Calculated properties

Calculations on v_Se in monoclinic CuBSeS (Cc) (in the growth that favours it most) with r²SCAN with HSE06 band edges yield a formation energy (E_F = E_g/2) of 2.36 eV. Calculations on a (100)-oriented surface of antiperovskite La3InO (terminated by LaIn over La2O and, on the other side, terminated by La2O over LaIn) with r²SCAN+rVV10 yield a mean E_surf of 1.07 J m-2 and a mean surface stress (f_xx + f_yy)/2 (tension positive) of 1.3 N/m. Calculations on a random substitutional alloy of Sn(Se1−xTex)2 (x = 0.2595) (P-3m1) with HSE06 yield a calculated minimum of E_c(k) − E_v(k) over the k-points evaluated of 1.63 eV. With r2SCAN, we obtain for a (110)-oriented surface of cubic RuSe2 (terminated by Se over Ru2Se2, from the bulk band edges) an EA of 4.90 eV. Calculations on a (001)-oriented surface of tetragonal La4ZnGa3 (I4/mmm) (terminated by ZnGa over 2 La) with r2SCAN yield a workfunction of 4.28 eV. Calculations on the (010) surface of GaAlTe3 (Cc) (ending in AlTe2 over Te, from the bulk band edges) with r²SCAN+rVV10 yield an ionization energy of 5.11 eV. Calculations on a (101)-oriented surface of B11 ZrAg (P4/nmm) (terminated by Zr over Zr and, on the other side, terminated by Ag over Ag) with r2SCAN yield a mean E_surf of 1.76 J m-2 and a mean surface stress (f_xx + f_yy)/2 (tension positive) of 1.9 N/m. With r2SCAN, we obtain for Va_V^{×} in tetragonal Sc2VO4(AsO4) (I-4m2) (V-rich) an unrelaxed defect formation energy of 16.84 eV and a change in total magnetization of 1 μB. With r2SCAN, we obtain for the (001) surface of TbPtAl (Pnma) (ending in Tb over Pt) a workfunction of 3.22 eV. With HSE06, we obtain for N_Se in MgSc2Se4 spinel (remark: further charges may be stable) a (+/−) transition level above the valence band of 0.16 eV and a (+/−) transition level below the conduction band of 1.87 eV. Calculations on a (100)-oriented surface of orthorhombic Y6MgIn5 (Cmmm) (terminated by Y6MgIn5 over Y6MgIn5) with r2SCAN yield an average surface stress (f_xx + f_yy)/2 (positive in tension) of 1.2 N/m. Calculations on a (001)-oriented surface of tetragonal CaCu2Si2 (I4/mmm) (terminated by a half layer of Ca over Si) with r2SCAN yield an average surface stress (f_xx + f_yy)/2 (positive in tension) of 0.2 N/m. With r2SCAN, we obtain for a dilute Zn solute in V2AlC MAX phase (P63/mmc) (remark: it replaces Al) a dissolution enthalpy under solute-saturated conditions of -0.05 eV and a change in volume on solute incorporation of -0.7 Å³ per solute atom. With DD-RSH-CAM, we obtain for v_S in tetragonal ordered Mg0.5Hg0.25Zn0.25S (I-42m) (remark: further charges may be stable) a (2+/0) transition level above the valence band of 1.94 eV and a (2+/0) transition level below the conduction band of 1.58 eV. Calculations on K on Ba's site in BaZnSnS4 (Fdd2) (site 8a at 0 0 0.5, in the growth that favours it most) with r²SCAN+rVV10 with HSE06 band edges (remark: further charges may be stable) yield a formation energy (E_F = E_g/2) of 0.18 eV. Calculations on O vacancy in ZnGaON (Pca21) with r²SCAN with HSE06 band edges (remark: further charges may be stable) yield a ZPL (h⁺ capture at q = +1) of 1.35 eV, a reorganization energy for hole capture by the q = +1 defect of 0.96 eV, a mean phonon energy of the q → q + 1 hole-capture transition with q = +1 of 30 meV, a lower bound to the Huang-Rhys S factor for hole capture at a centre in charge state +1 of 32.1 and a crossing-point barrier for nonradiative multiphonon hole capture by the center in charge state +1 of 0.04 eV. With r2SCAN, we obtain for v_Bi^{×} in monoclinic Bi10Mo3O24 (C2) (site 4c at 0.24 0.48 0.81, Bi-rich) a defect formation enthalpy ΔH_f of 4.62 eV. With HSE06, we obtain for a (100)-oriented surface of orthorhombic Sr7GeN6 (Pbcn) (terminated by Sr over Sr and N, from the bulk band edges) an EA of 0.07 eV. With r²SCAN with HSE06 band edges, we obtain for Tm_Mg in triclinic Mg4TiN4 (P-1) (site 2i at 0.25 0.74 0.5) (remark: further charges may be stable) a N_unpaired (excluding 4f, q = +1) of 0.00 and a N_unpaired (excluding 4f, q = 0) of 1. With r2SCAN, we obtain for the (01-11) surface of A-type Y2O3 (P-3m1) (ending in O over Y, from the bulk band edges) an EA of 1.00 eV. As measured, Y2O3 (Ia-3) has an electron affinity of 1.84 eV. Calculations on a (01-1)-oriented surface of triclinic LuMoO4Br (P-1) (terminated by O over Br and Lu) with r2SCAN yield an outward displacement of the outermost O atoms relative to the slab centre of -0.04 Å. Calculations on a (010)-oriented surface of orthorhombic Cs3HgCl5 (Pnma) (terminated by Cs over Cl, from the bulk band edges) with HSE06 yield an EA of 1.54 eV. Calculations on a (100)-oriented surface of orthorhombic GdVO3 (Pnma) (terminated by 2 O over Gd) with r²SCAN+U yield an average surface stress (f_xx + f_yy)/2 (positive in tension) of 0.2 N/m. With r2SCAN, we obtain for a (001)-oriented surface of orthorhombic Sr4Ru3O10 (Cmce) (terminated by 3 O over Sr4Ru3O4) a surface formation energy of 1.23 J m-2.